A sheet of HfTiSnS6 (space group Cm) (1 layer) was studied in rVV10 (remark: doubtful), where its electron affinity (EA) equals 5.79 eV.

Within HSE06+D3(BJ), a 2D sheet of ordered BiSbS₁.₅Te₁.₅ (space group Pm, No. 6) (1-layer) is found to have an electron affinity (EA) of 4.48 eV.

Within PBEsol, the (100) surface of LaVO4 (space group P4/nbm) (11.5 Å film) is found to have an electron affinity (EA) of 4.21 eV.

The (100) surface of Ba2InO3F (space group P4/nmm) (8.3 Å film) was studied in sX-LDA, where its electron affinity (EA) equals 2.54 eV.

Within HISS, the (001) surface of SrAg2Te2 (space group C2/c) (10.1 Å film) is found to have an electron affinity (EA) of 2.79 eV.

A (11-20) slab of BGa₂P₃ (space group P3m1, No. 156) (film thickness 7.3 Å) was studied in r2SCAN, where its electron affinity (EA) equals 4.40 eV.

Within HSE06, a (010) slab of AsBiCa₂Cd (space group Cmc2₁, No. 36) (film thickness 8.1 Å) is found to have an electron affinity (EA) of 2.21 eV.

Within HISS, a (001) slab of BiCuMnSe₃ (space group P2₁/m, No. 11) (film thickness 16.5 Å) (remark: not the ground state) is found to have an electron affinity (EA) of 4.97 eV.

A (100) slab of AsCrTe (space group Pca2₁, No. 29) (film thickness 12.6 Å) was studied in PBEsol, where its electron affinity (EA) equals 4.62 eV.

Within LDA, a (010) slab of AsCsPb (space group R3m, No. 160) (film thickness 6.5 Å) is found to have an electron affinity (EA) of 2.62 eV.

Within HSE06, a (010) slab of MnP₂Rb₂S₆ (space group P2₁/c, No. 14) (film thickness 18.3 Å) is found to have an electron affinity (EA) of 1.82 eV.

A Co substitutional on Cr (CoCr) in a sheet of CrPS₃Te (1/6 substitution) was studied in HSE06, where its electron affinity (EA) equals 4.64 eV.

Within HSE06, a (010) slab of ordered LiBr₀.₅I₀.₅ (space group Cm, No. 8) (film thickness 4.3 Å) is found to have an electron affinity (EA) of 1.79 eV.

A (11-20) slab of CaAl2Si2-type As₂BaMg₂ (film thickness 13.4 Å) was studied in r2SCAN, where its electron affinity (EA) equals 2.46 eV.

Within HSE06, a (100) slab of ordered CaS₀.₈Se₀.₂ (space group C2/m, No. 12) (film thickness 11.6 Å) is found to have an electron affinity (EA) of 2.56 eV.

Within TASK, the (110) surface of BeGeAs2 (space group I-42d) (15.3 Å film) is found to have an electron affinity (EA) of 4.47 eV.

Within HSE06, a (100) slab of AsGa₃NP (space group Imm2, No. 44) (film thickness 5.5 Å) is found to have an electron affinity (EA) of 4.42 eV.

A (10-10) slab of AlGeO₃ (space group P-31m, No. 162) (film thickness 16.8 Å) was studied in MS-PBEl, where its electron affinity (EA) equals 2.97 eV.

Within HSE06, a (11-20) slab of ordered Mg₀.₂Cd₀.₈Te (space group R3m, No. 160) (film thickness 4.6 Å) is found to have an electron affinity (EA) of 3.08 eV.

A (100) slab of As₅LaY₄ (space group C2/m, No. 12) (film thickness 11.9 Å) was studied in r2SCAN, where its electron affinity (EA) equals 3.87 eV.

The (0001) surface of CaHfO3 (space group R-3) (10.1 Å film) was studied in OFR2, where its electron affinity (EA) equals 0.56 eV.

Within HSE06, a (100) slab of lithium orthoniobate (space group I4/mmm, No. 139) (film thickness 8.2 Å) is found to have an electron affinity (EA) of 2.71 eV.

A film, in (100) orientation, of As₂SrZn₂ (thickness t ≈ 8 Å (ordered-cell indices), P substitution at the outermost As sites) was studied in HSE06, where its electron affinity (EA) equals 3.30 eV.

Hg substituting for Tl in a sheet of CaTlI3 (1 in 6) was studied in HSE06 (remark: doubtful), where its electron affinity (EA) equals 4.63 eV.

Within PBEsol, a (110) slab of Al₂SiTe (space group I-42d, No. 122) (film thickness 18.9 Å) is found to have an electron affinity (EA) of 4.44 eV.

A (110) slab of FLa₂NSe (space group C2/m, No. 12) (film thickness 3.8 Å) was studied in HSE06 (remark: doubtful: the cells may differ in a second way, such as a distortion that only some of them made, so their differences needn't come from the stated change), where its electron affinity (EA) equals 1.66 eV.

A (010) slab of tellurium dioxide (space group Fdd2, No. 43) (film thickness 7.9 Å) was studied in HSE06, where its electron affinity (EA) equals 2.33 eV.

A (100) slab of Cd₃Se₄Sn (space group I-42m, No. 121) (film thickness 12.5 Å) was studied in N12, where its electron affinity (EA) equals 4.38 eV.

A (001) slab of thallium chloride (space group Fm-3m, No. 225) (film thickness 9.5 Å) was studied in LDA, where its electron affinity (EA) equals 3.19 eV.

Within rMS-RPBEl, a (010) slab of Cd₂MgTe₃ (space group Cc, No. 9) (film thickness 20.6 Å) is found to have an electron affinity (EA) of 3.58 eV.

A (100) slab of Ag₂BaSe₂SiTe₂ (space group C2, No. 5) (film thickness 7.3 Å) was studied in PBEsol, where its electron affinity (EA) equals 3.58 eV.

Within MS-PBEl, the (010) surface of AgHg2InS4 (space group Cm) (10.3 Å film) is found to have an electron affinity (EA) of 4.49 eV.